Computed values

the learned potential PET-MAD, at its own relaxed structure and not DFT's predicts that ZrPd$_3$Cd$_2$ (P$\bar{3}$m1) has an equilibrium volume predicted by a machine-learned interatomic potential of 17.49 Å³/atom, a formation energy from geometry optimization with a machine learning interatomic potential alone of -0.555 eV per atom and a MLIP E$_{hull}$ (MLIP-relaxed structure) of 24 meV atom⁻¹.